* monoclinic Fe₄Co [#15]: revPBE (remark: doubtful: it includes the strain energy of another functional's geometry) E_f 0.3 eV per atom